1. monoclinic thallium cerium scandium sulfide (Tl3CeSc2S6) (C2/m): r2SCAN+rVV10 electrons per atom (filled shells, Sc 3d) 1.6, electrons per atom (filled shells, S 3p) 4.7, band centre from the valence band top (filled shells, S 3p) -3.52 eV